| compound | symmetry | case | functional | remark | result |
|---|---|---|---|---|---|
| GaAl7As8 | #115 | Mg on the Al site (site 3 of 3), 1 in 14 | r²SCAN | - | lattice constant a 8.057 Å; lattice constant c 5.690 Å; mean distance from the doped site to its 4 nearest neighbours 2.564 Å; change in volume per atom 0.967 % |
| TiHfCN | #119 | vanadium on the Ti site, 1 in 8 | r²SCAN | - | substitution energy 1.59 eV |
| TaWTe4 | #187 | Br on the Te site (next to 3 W), under -3% of biaxial strain in the (0001) plane, 25% Br | rev-vdW-DF2 | doubtful | density of states within about 0.4 eV of the Fermi level 0.903 states/eV per atom |
| Li2AuP | #164 | neutral antisite Au on the P sublattice, under +1.2% of biaxial strain in the (0001) plane (on the ordered crystal's own axes), 72-atom cell, from the pure elements | PBEsol | - | formation energy 1.24 eV |
| Ta2W3 | #69 | - | PET-OMat-S (machine-learned potential) | - | formation energy -0.04 eV/atom |
| MgAg2Cd | Fm-3m | (110) surface, 9.3 Å film | LDA | - | calculated band gap 0.00 eV |
| Mg2Cd2I5Cl3 | - | 2D sheet | PW91 | doubtful: it includes the strain energy of another functional's geometry | energy of mixing from MgCdCl4 and MgCdI4 as such sheets 5.399 meV/atom |
| ZrSnS2Se2 | Pm | - | PET-OMat-S+D3(BJ) (machine-learned potential) | - | bulk modulus 37 GPa |